Simulation summary

r2SCAN+rVV10 gives Sr6Zn2O (P21/c) a volume per atom of 33.7 Å³ per atom.